First-principles data

We ran r²SCAN on Ta6MnFe (space group I4/mmm, #139) and found that its ⟨q_Bader⟩(Ta) is 0.24 e, its ⟨q_Bader⟩(Mn) is -0.70 e and its ⟨q_Bader⟩(Fe) is -0.74 e.